Simulation summary

At the rev-vdW-DF2 level, the dissociation step *SiCl2CH2CHCH2 → *CH2CHCH2 + *SiCl2 on the (111) facet of NiSi terminated by both Ni and Si (remark: this method missed its lab check; the saddle has no imaginary mode on a rigid slab) shows an activation barrier from the adsorbed reactant of 1.41 eV. According to r²SCAN+rVV10//rev-vdW-DF2, the reaction Co(Cp)* → Co(cyclo[CCHCHCHCH])* + H* on Co/Si-terminated CoSi(100) precovered with 13.7 Si per nm² (periodic surface cell of 1.17 square nanometres) (remark: the same calculation in rev-vdW-DF2 missed its lab check on clean surfaces' barriers; the surface itself rearranges; the layer rearranges into a higher form than its reference, and a lower one may exist; the slab's lower magnetic state isn't used) has an activation barrier from the adsorbed reactant of 1.82 eV. At the optB88-vdW//rev-vdW-DF2 level, the decomposition of chemisorbed or physisorbed CH3C(CH3)NC(CH3)N to surface-bound CH3C(CH2)NC(CH3)N and H on Al/Ni-terminated NiAl(110) (remark: the same calculation in rev-vdW-DF2 missed its lab check) shows an activation barrier from the adsorbed reactant of 0.70 eV. At the r²SCAN+rVV10//rev-vdW-DF2 level, the elementary step *Al(N(CH3)2) → *Al + *N(CH3)2 over Mo(111) (remark: the same calculation in rev-vdW-DF2 missed its lab check) shows an activation barrier from the adsorbed reactant of 0.49 eV. According to rev-vdW-DF2, the surface reaction CH3N(CH3)CH2CHN(CH3)CH3_ads → CH3N(CH3)CHCHN(CH3)CH3_ads + H_ads on single-crystal Co(0001) (remark: this method missed its lab check) has an activation barrier from the adsorbed reactant of 0.43 eV. According to r²SCAN+rVV10//rev-vdW-DF2, dissociation of adsorbed SiHCl3 into SiHCl2* and Cl* on Si-terminated Mo5Si3(110) (remark: the same calculation in rev-vdW-DF2 missed its lab check) has an activation barrier from the adsorbed reactant of 0.39 eV and an energy of the transition state relative to the gas-phase reactant of -0.01 eV. According to r²SCAN+rVV10//rev-vdW-DF2, the reaction Mo((CH3)3CN)(N(CH3)2)2* → Mo(N(CH3)2)2* + (CH3)3CN* on Si-terminated hexagonal MoSi2(10-11) (remark: the same calculation in rev-vdW-DF2 missed its lab check; the saddle has no imaginary mode on a rigid slab) has an activation barrier from the adsorbed reactant of 0.51 eV. According to rev-vdW-DF2, the dissociation step CN(a) → C(a) + N(a) on Rh(111) with a pre-existing adlayer of 4.0 C atoms per nm² (periodic surface cell of 1.01 square nanometres) (remark: this method missed its lab check on clean surfaces' barriers; the layer rearranges into a higher form than its reference, and a lower one may exist) has an activation barrier from the adsorbed reactant of 1.80 eV. At the r²SCAN+rVV10//rev-vdW-DF2 level, the reaction Mo(NH)F3* → Mo(NH)F2* + F* on Mo/N-terminated β-Mo2N(001) (remark: the same calculation in rev-vdW-DF2 missed its lab check) shows an activation barrier from the adsorbed reactant of 1.12 eV. At the RPBE//rev-vdW-DF2 level, dissociation of adsorbed SiClF3 into SiClF2* and F* on Si-terminated NbSi2(10-12) (remark: the reactant is unbound in this method, so this means little) shows an activation barrier from the adsorbed reactant of 0.91 eV. According to optB88-vdW//rev-vdW-DF2, Ta(HBr)(NH2)Br* decomposition to Ta(NH2)Br* and HBr* over the N-terminated (10-11) facet of epsilon-TaN (remark: the same calculation in rev-vdW-DF2 missed its lab check) has an activation barrier from the adsorbed reactant of 0.08 eV. According to r²SCAN+rVV10//rev-vdW-DF2, the reaction Pt(CH2CHCH2)2* → Pt(CH2CHCH2)* + CH2CHCH2* on Si-terminated PtSi(011) (axes b < a < c) (remark: the same calculation in rev-vdW-DF2 missed its lab check) has an activation barrier from the adsorbed reactant of 0.57 eV and an energy of the transition state relative to the gas-phase reactant of -3.88 eV. At the r²SCAN+rVV10//rev-vdW-DF2 level, dissociation of adsorbed SiClF into SiF* and Cl* on Si-terminated Mo3Si(110) (remark: the same calculation in rev-vdW-DF2 missed its lab check) shows an activation barrier from the adsorbed reactant of 0.46 eV. According to r²SCAN+rVV10//rev-vdW-DF2, the reaction chain-C6* → 2 CCC* on Ir(211) (chain-C6: a chain of bare carbon atoms) (remark: the same calculation in rev-vdW-DF2 missed its lab check; a much lower path may exist) has an activation barrier from the adsorbed reactant of 2.13 eV. According to RPBE//rev-vdW-DF2, the surface reaction SiI3CH2CHCH2(a) → CH2CHCH2(a) + SiI3(a) on Si-terminated MnP-structured RhSi(011) (axes b < a < c) (remark: a reactant or product has no intact minimum) has an activation barrier from the adsorbed reactant of 1.00 eV and an energy of the transition state relative to the gas-phase reactant of 0.99 eV. At the r²SCAN+rVV10//rev-vdW-DF2 level, the reaction Ru(EtCp)* → Ru(cyclo[C(CHCH3)CHCHCHCH])* + H* on Ru(10-11) (remark: the same calculation in rev-vdW-DF2 missed its lab check) shows an activation barrier from the adsorbed reactant of 0.62 eV.